DFT results

| Formula | Symmetry | Case | Functional | Remark | Result |
|---|---|---|---|---|---|
| an isolated pair of neutral Br and Cs atoms | - | lowest electronic state found, relative to the separate atoms | scalar-relativistic MP2 | not checked against measurements | interaction energy (1.3 Å apart) 82.00 eV; interaction energy (1.4 Å apart) 56.97 eV; interaction energy (1.5 Å apart) 39.76 eV; interaction energy (1.6 Å apart) 28.14 eV; interaction energy (1.8 Å apart) 13.34 eV; interaction energy (2 Å apart) 5.106 eV |
| anatase TiO₂ | I4₁/amd | interstitial C atom | DFT-HSE06 | this charge state isn't settled | distance from the C atom to its nearest neighbour, O (charge +4) 1.27 Å; distance from the C atom to its nearest neighbour, O (charge +3) 1.27 Å |
| one Y atom on a substrate-free 1H-MoSe₂ single layer with an isolated Se vacancy in the upper atomic plane of Se | - | - | HSE06+rVV10 on r2SCAN+rVV10 geometries | not checked against measurements | barrier to pass through the sheet from where it lands (from above) 4.63 eV; barrier to pass through the sheet from where it lands (from below) 1.66 eV |
| gas-phase reaction SbH2(NEtMe) → SbH3 + MeN=CHMe | - | - | CCSD(T)//PBE0-D3(BJ) | not checked against measurements | reaction enthalpy at 298 K 52.1 kJ/mol |
| the gas-phase reaction BiH2Et → BiH + C2H6 | - | - | PBE0-D3(BJ) | not checked against measurements; spin-orbit coupling is treated only roughly | reaction enthalpy at 298 K -20.2 kJ/mol; reaction entropy at 298 K and 1 bar 118 J/(mol K) |
| gaseous ScBr3 | - | name: scandium tribromide | B2GP-PLYP-D3(BJ)//ωB97X-D3(BJ) | not checked against measurements | vertical ionization energy 10.55 eV; adiabatic ionization energy 10.12 eV; vertical electron affinity 1.69 eV; adiabatic electron affinity 1.95 eV; anion vertical detachment energy 2.19 eV |
| a-InGaZnO (In:Ga:Zn = 3:1:2) | - | O atom (bonded to 3 In and 1 Zn at 2.04 to 2.19 Å), pristine structure from quench run 7 | HSE06 on r2SCAN geometries | such values missed their lab check; a learned potential made the glass | quadrupole coupling C_Q of ¹⁷O -1.69 MHz |
| a-InGaZnO (In:Ga:Zn = 1:1:4) | - | O atom (bonded to 2 In, 1 Ga and 1 Zn; 3.18 Å from the defect) at an O vacancy (charge 0; the missing O was bonded to 1 Ga and 3 Zn; nearest metals Zn at 1.5 Å, Ga at 1.6 Å, Zn at 2.2 Å, Zn at 2.6 Å and Zn at 2.8 Å) | HSE06 on r2SCAN geometries | such values missed their lab check; a learned potential made the glass; includes a lasting rearrangement of the glass | quadrupole coupling C_Q of ¹⁷O -1.57 MHz |
| MgO | Fm3̄m | Ti on the Mg site | r2SCAN with HSE06 band edges | this method missed its lab check | highest stable charge 2 e; lowest stable charge 0.00 e |
| bare Ge(100), with buckled dimers (p(2×2)) | - | C atom (bonded to 2 H, C and S) of intact adsorbed EtSH, coverage 0.78 per nm² | r2SCAN ΔSCF on r2SCAN+rVV10 geometries | its lab check passed, but had no case like this; less sure, as electrons probably drifted into a level that the hole pulls down | core-level C 1s binding energy (from the vacuum level of the adsorbate-free surface, calibrated to one measured line) 290.54 eV |
| elementary step Ru(PF₃)₅* + * → Ru(PF₃)₄* + PF₃* on Ru(0001) | - | - | r2SCAN+rVV10//rev-vdW-DF2 | the same calculation in rev-vdW-DF2 missed its lab check; the saddle is mainly another motion than the bond's breaking | activation barrier from the adsorbed reactant 0.15 eV; energy of the transition state relative to the gas-phase reactant -0.64 eV |
| InGaZnO₄ | P2/m | Si on the Ga site paired with an O vacancy, Ga and Zn ordered in rows, charge +1, on the O site with 2 Ga at 1.88 to 2.15 Å and 2 Zn at 1.97 Å, atom: O with 1 Si at 1.63 Å and 2 Zn at 2.05 to 2.06 Å, 1.6 Å from the defect | r2SCAN ΔSCF | such values missed their lab check | core-level O 1s binding-energy shift (relative to the same site in the perfect crystal) 0.98 eV; core-level O 1s binding-energy shift (relative to the mean over O's sites in the perfect crystal) 1.05 eV; initial-state part of the O 1s shift (relative to the same site in the perfect crystal) 0.67 eV; final-state (screening) part of the O 1s shift (relative to the same site in the perfect crystal) 0.31 eV |
| HfO₂ | Pca2₁ | W on the Hf site, energetically preferred configuration in each charge state | DFT-HSE06 | not checked against measurements | transition level above valence band (+2/+1) 3.00 eV; pressure coefficient of the transition level's height above the valence band (+2/+1) -4 meV/GPa; pressure coefficient of the transition level's depth below the conduction band (+2/+1) 13 meV/GPa |
| amorphous porous organosilicate (SiCOH) with a 2:3 molar ratio of methyl groups to silicon (Si₂₇C₁₈O₄₅H₅₄ structural model) | - | one HF molecule, single-cell bottleneck, center-to-nearest-atom distance 2.59 Å in the pristine glass, closest approach 2.27 Å between H and O | r2SCAN on r2SCAN+rVV10 geometries | not checked against measurements; the glass is a bond-switching model; a lower path may be missing | barrier to permeation (highest point of the easiest path through the glass, relative to the free gas) -0.15 eV; barrier to diffusion (highest point of the easiest path through the glass, relative to the lowest site) 0.27 eV |
| zinc-blende CdS | - | C on the Cd site | r2SCAN with HSE06 band edges | - | transition level above valence band (+2/+1) 1.04 eV; transition level below conduction band (+2/+1) 1.07 eV; transition level above valence band (+1/0) 1.65 eV; transition level below conduction band (+1/0) 0.46 eV |
| MoC | P-6m2 | Ru migration by the vacancy mechanism, on C's site, paired with a vacancy of C | DFT-r2SCAN | this method missed its lab check; may not be converged with the cell's size; an upper bound | activation energy of diffusion at a fixed vacancy concentration 1.78 eV |
| dissociative electron ionisation of an isolated Fe(OH)₂ molecule into Fe(OH)⁺, neutral OH and 2 outgoing electrons | - | - | r2SCAN-D4//ωB97X-D3(BJ) | not checked against measurements | thermochemical threshold energy at 0 K 12.16 eV |
| IrAl | Pm3̄m | phosphorus trapped by the aluminum vacancy, P with 8 Ir and 6 Al neighbors, including Al vacancy formation, chemical potentials from gaseous P2 for P and the pure element for Al | DFT-r2SCAN | not checked against measurements; the real crystal is probably full of vacancies, unlike this ideal one | solution energy (without zero-point energy) 3.00 eV; solution energy (with zero-point energy) 3.01 eV |
| amorphous In-Ga-Zn oxide (In:Ga:Zn = 1:3:2) | - | 12 O atoms (those within 4 Å of the defect) at an O vacancy (charge 0; the missing O was bonded to 3 In and 1 Ga; nearest metals Ga at 1.7 Å, In at 2.2 Å, In at 2.5 Å, In at 2.6 Å and Zn at 3.1 Å) | DFT-r2SCAN | not checked against measurements; a learned potential made the glass | mean initial-state O 1s binding-energy shift (relative to the same atoms without the defect) 0.07 eV |
| a free-standing (100) film of 6 cation layers cut from polar orthorhombic (Pca21) ZrO2 | - | polar axis c, with 2 × (O added as a peroxide) on each face per 26 Å² cell | r2SCAN+rVV10 | not checked against measurements; the k-mesh can miss a band edge | electron affinity (from the bulk band edge, mean of both faces) 4.62 eV |
| gaseous RuCp⁻ | - | quintet, anion of: (cyclopentadienyl)ruthenium | ωB97M-V//ωB97X-D3(BJ) | a ground state's spin is unsure | electronic energy of the triplet relative to the quintet 0.14 eV |
| the gas-phase dissociation ZrF4(OH2)⁺ (in loosely held pieces) → ZrF3(OH2) + F⁺ | - | - | ωB97M-V//ωB97X-D3(BJ) | not checked against measurements; DFT may falsely share the charge between the ion's pieces | dissociation energy at 0 K 12.35 eV |
| the gas-phase dissociation SiBr(NMe2) → SiBr + NMe2 | - | - | B2GP-PLYP-D3(BJ)//ωB97X-D3(BJ) | not checked against measurements | bond dissociation energy at 0 K 4.00 eV |
| H-covered Si(110) | - | reaction SiH4(g) + H* → SiH3* + H2(g) (exchange with a surface group; the molecule's Si atom gives one of its own H atoms to the leaving group, and takes the surface's) at a surface Si atom, 1.25 nm² cell | transition-state theory on ωB97M-V//r2SCAN+rVV10 with a CCSD(T) cluster correction | not checked against measurements | log10 of the rate of crossing the barrier in s⁻¹ (from the gas at 1 Torr, per free site, 400 °C) -12.2; log10 of the rate of crossing the barrier in s⁻¹ (from the gas at 1 Torr, per free site, 600 °C) -8.0; log10 of the rate of crossing the barrier in s⁻¹ (from the gas at 1 Torr, per free site, 800 °C) -5.3; log10 of the rate of crossing the barrier in s⁻¹ (from the gas at 1 Torr, per free site, 1000 °C) -3.5 |